Simulation summary

At the DFT (PBEsol) level, PbGe (F-43m) shows a density of states N(E) averaged over approximately EF ± 0.2 eV of 0.172 states/eV per atom and a Fermi velocity averaged over the Fermi surface of 8.292 10⁵ m/s. At the PET-MAD-S 1.6+D3(BJ) (machine-learned potential) level, rhombohedral C3Si3N8 (#166) shows a stiffness matrix element C11 of 603.3 GPa, a stiffness matrix element C12 of 175.0 GPa, a stiffness matrix element C13 of 90.35 GPa, a stiffness matrix element C33 of 948.7 GPa and a stiffness matrix element C44 of -702.8 GPa.